Calculated properties

At the MS1 level, TaTiCN in P-6m2 shows a total magnetic moment per atom of 0.13 μ_B/atom.